Calculated properties

[r2SCAN+rVV10] (TiO2)0.743(Nb2O5)0.047(TeO2)0.209 glass (remark: a learned potential made the glass): harmonic heat capacity (500 K) = 0.666 J/(g K), harmonic heat capacity (600 K) = 0.690 J/(g K)
[r2SCAN+rVV10] As7Te28Se65 glass (at.%) (remark: a learned potential made the glass): harmonic heat capacity (500 K) = 0.267 J/(g K), harmonic heat capacity (600 K) = 0.268 J/(g K)